DFT results

| formula | space group | method | result |
|---|---|---|---|
| AlCu$_2$Mg$_3$ | No. 227 | r2SCAN meta-GGA | total magnetic moment per atom 0.00 μB/atom |
| In$_6$Cu$_7$AcO$_{14}$ | No. 148 | HSE06 hybrid DFT | D$_{calc}$ 6.50 g/cm3; decomposition energy (negative if stable) 37 meV per atom |
| Bi3AlO6 | P21 | r2SCANh | total magnetic moment per atom 0.00 μB/atom |
| Ta$_9$Zr$_4$C$_{11}$ | No. 164 | r2SCAN meta-GGA | D$_{calc}$ 11.87 g/cm3; decomposition energy (negative if stable) 12 meV per atom; cohesive energy 8.24 eV/atom; density of states at the Fermi energy 0.28 per eV per atom |